Calculated properties

orthorhombic ordered Sn0.5Ge0.5O2 in Pmn21, -1% biaxial strain in the (010) plane by GGA-PBE → unit-cell parameter a 3.063 Å, b lattice parameter 9.452 Å, length of lattice vector c 4.588 Å, ρ_calc 6.385 g/cm^3, mean nearest-neighbour (NN) spacing 1.960 Å, minimum first-shell coordination distance d_min of O 1.913 Å
rhombohedral VMnCa3O6 in R-3c by PBE+U → largest local magnetic moment (spin contribution) 4.540 μ_B
fluorite-type NiSi2, at 3 GPa by GGA-PBE → density of states N(E) averaged over approximately E_F ± 0.2 eV 0.294 states/eV per atom, average electron speed at the Fermi level 6.798 10⁵ m/s
monoclinic ordered TiTa0.5Nb1.5N3 in Cm by PET-OMat-S (machine-learned potential) → volume per atom 10.6 Å³ per atom
trigonal AuCu2Ag in P3m1 by MACE-MPA-0 (machine-learned potential) → formation energy per atom 0.06 eV atom⁻¹
monoclinic Ga5InP6 in Cm, +3.6% shear strain between [100] and [001] by MACE-MPA-0+D3(BJ) (machine-learned potential) → E(ε) − E(0) 2.971 meV per atom, tangential stress 1.239 GPa
MnCuZnAl in P4mm, +3.38% shear strain between [100] and [001] by MS2 → computed E_g 0.00 eV
tetragonal NiCa2Si2O7 in P-421m by PBE+U → net magnetization 0.17 μ_B/atom